r2SCAN+D3(BJ) predicts that Br4 I4 La3 Sc1 (Cm, no. 8) has an energy of formation of -1.92 eV per atom.